formula; case; theory; remark; C–H bond length [Å]; C–N bond length [Å]; perpendicular height above the outermost heavy atom of the adsorbate-free substrate [Å]
(101) face of alpha-cristobalite SiO₂ carrying 4.9 hydroxyls per square nanometre as single silanols; "C atom (in C11H24N3Zr; bonded to 3 H and N; one of 6 alike) of reacted ZrCp(NMe2)3 (turned into C11H24N3Zr (with H from the slab, on O)), adsorbed at a surface density of 0.61 × 10¹⁴ per cm²"; r²SCAN+rVV10; other products may be lower; 1.09; 1.48; 1.0